Simulation summary

DFT-PBE predicts that Cd3S2Te (P3m1) has a lattice constant a of 4.346 Å, a lattice constant c of 10.71 Å, a mass density of 5.014 g/cm³ and a mean nearest-neighbor separation of 2.609 Å.